Crystal, Space group, Case, lab value, Theory, Remark, Theoretical band gap [eV]
TaPd3TeSe7, Pm, -, -, HSE06+D3(BJ), -, 0.0
TaNi, Pmma, -, -, DFT-HSE06, -, 0.0
intermetallic LaAu4Zn3, P4/mmm, -, -, DFT-HSE06, -, 0.0
Fe7SnAl4, P-3m1, -, -, HLE17, -, 0.0
intermetallic ZrTa4Mo, Amm2, "biaxial ε∥ = -3%, (010) plane", -, PBEsol+DMFT, -, 0.0
MgPbSSe, R3m, -, -, DFT-HSE06, -, 0.6
intermetallic LaMnAl6, P4/mmm, "AFM, alternating (100) planes", -, DFT-HSE06, -, 0.0
Pt2SnSTe4Se, Cm, -, -, HISS, -, 0.0
CuGe2SeTe2, Imm2, -, -, DFT-r2SCAN, -, 0.0
intermetallic Pt7Ni4, P-1, -, -, DFT-PBEsol, -, 0.0
intermetallic Mo4Ir3Ni3, P3m1, -, -, DFT-PBEsol, -, 0.0
MgB2GeO6, R-3, -, -, GW (G0W0@r2SCAN), -, 7.7
TiZrSe2H2Br2, R3m, "biaxial ε∥ = -1.5%, (0001) plane", -, TASK, -, 1.7
orthorhombic ZnGeN2, Pna21, -, band gap 3.2 eV, PBEsol+D3(BJ), -, 2.0
barium cobalt osmium oxide Ba2CoOsO6, I4/mmm, -, -, DFT-HSE06, not the ground state, 0.0
magnesium lanthanum oxide MgLa3O, Pm-3m, at a pressure of 2 GPa, -, DFT (LDA), -, 0.0
cesium potassium gold chloride CsKAu2Cl8, C2, "+1.5% shear, axes [010] and [001]", -, mBJ, -, 2.7
InAlNSb, P21/m, -, -, DFT-HSE06, -, 0.0
vanadium oxide V4O9, Pnma, +1% strain applied along the [010] axis, -, DFT-HSE06, doubtful, 0.7
Cd2Ag3CuGe2S2Te6, P1, -, -, DFT-HSE06, -, 0.7
L10 PtCo, P4/mmm, "+3.38% shear, axes [100] and [001]", "unstrained PtCo (phase not stated): band gap 0 eV (metallic, no gap)", DFT-r2SCAN, -, 0.0
Al3InAsSb3, P3m1, keeping the GaAl3AsSb3 lattice, -, DFT-HSE06, -, 1.1
Zn2AgCu3Si2Te8, C2, -, -, DFT-r2SCAN, -, 0.5
AlGa2B2N5, Imm2, "+3.6% shear, axes [010] and [001]", -, DFT (LDA), -, 2.9